DFT results

With LAK with a full core hole on r²SCAN geometries, we obtain for an O atom (neighbours Zn at 1.84 Å (which has 3 O), Ga at 1.86 Å (4 O), Zn at 1.90 Å (4 O); 3.05 Å from the defect) at an O vacancy (charge +2; the missing O was bonded to 2 Ga and 1 Zn; nearest metals Zn at 2.8 Å, Ga at 3.0 Å, Ga at 3.1 Å, Ga at 3.1 Å and Zn at 3.1 Å) in low-density a-InGaZnO4 (ρ = 5.24 g/cm³) (1 eV line broadening, absolute energy scale set by the measured peak of ZnO) (remark: not checked against measurements; a learned potential made the glass; includes a lasting rearrangement of the glass) an oxygen K-edge photoabsorption cross section at peak 1 of 3 of 1.07 Mb, a maximum cross-section σ_max of O K-edge absorption peak 2 of 3 of 0.73 Mb and an oxygen K-edge X-ray absorption cross section at peak 3 of 3 of 0.47 Mb.